Compound, System, Theory, Remark, net per-cycle Co growth at 400 °C [atoms/nm²], net per-cycle Si growth at 400 °C [atoms/nm²]
"thermal ALD of CoSi2 on Si-terminated CoSi2(111) from Co(tmeda)Cl2, then SiH2Cl2", "doses: 10 Pa for 2 s then 100 Pa for 10 s, with 5 s purges, tmeda: tetramethylethylenediamine", a mean-field microkinetic model on r2SCAN+rVV10//rev-vdW-DF2 (worse than guessing on published processes), "this model missed its lab check; growth from the precursor alone may be false; the precursor already loosens a ligand as it lands; the model has no sink for the precursor's carbon, so any that stays limits growth; some by-products' volatility is assumed; saturation is unsure, as dense layers rebuild the surface; self-limited growth, off the film's composition", 0.83, 0.84